Computed values

Task: estimate the HSE06 result for a pair made of Hf substituting for Y and N substituting for O in cubic Y2O3 (charge -1, spin 1/2, on the Y site with 6 O at a mean 2.28 Å, about C1 symmetry, nucleus: Y with 6 O at 2.24 to 2.38 Å, 3.81 Å from the atom with the most spin) (remark: hardly checked against measurements for such a metal; the orbital term is left out, and may be large; the isotropic part lacks core polarization).
Answer: principal ⁸⁹Y hyperfine value (smallest in size) -18.2 MHz, principal ⁸⁹Y hyperfine value (middle in size) -19.2 MHz and principal ⁸⁹Y hyperfine value (largest in size) -26.5 MHz